First-principles data

Calculations on AlSCl [#160] with r2SCAN+D3(BJ) yield a cell volume per atom of 23 Å³ per atom.
With DFT-r2SCAN, we obtain for ZrRhAu [#107] a DOS near E_F (about ±0.2 eV) of 0.592 states/eV per atom and a mean carrier speed at the Fermi energy of 3.029 10⁵ m/s.
With vdW-DF3-opt2, we obtain for ordered ZnP0.5Sb1.5 [#36] a DOS near E_F (about ±0.4 eV) of 0.240 states/eV per atom.
With DFT-r2SCAN, we obtain for NbMoPt6 [#123] a DOS near E_F (about ±0.2 eV) of 0.671 states/eV per atom, a DOS spin polarization near E_F of 72.12 % and a largest local spin magnetic moment μ_spin of 2.052 Bohr magnetons.
With SevenNet-0 (machine-learned potential), we obtain for HgZnSTe [#160] a G_Hill of 13.73 GPa, a Young's modulus (Voigt–Reuss–Hill average) of 37.38 GPa, a C11 of 65.22 GPa, a C12 of 34.74 GPa, a C13 of 32.04 GPa and a C33 of 77.27 GPa.
Calculations on BaLuP2O8 [#164] (under biaxial strain of +2% in the (0001) plane) with BEEF-vdW yield a cell volume per atom of 17 Å³ per atom.
Calculations on Ba2IrCuO6 [#87] with HSE03 (remark: doubtful) yield a net spin moment of 0.2 μ_B/atom.
Calculations on Sr3NiN2O [#123] with SOGGA (remark: not the ground state) yield a cell volume per atom of 17 Å³ per atom.
With DFT-r2SCAN, we obtain for HfZrSn2S8 [C2/m] (+2.4% biaxial strain in the (001) plane, other dimensions held) a calculated direct band gap of 0.575 eV.
With DFT-PBEsol, we obtain for WV2C [Cmcm] a DOS near E_F (about ±0.2 eV) of 0.499 states/eV per atom.
Calculations on Ti3TaCoAl5 [#99] with N12 (remark: doubtful: it includes the strain energy of another functional's geometry) yield a formation enthalpy of -0.4 eV/atom.
With MACE-MPA-0 (machine-learned potential), we obtain for TaWMo2Si2Ge6 [#44] (remark: without LO-TO splitting) a highest optical phonon frequency at Γ of 295 1/cm.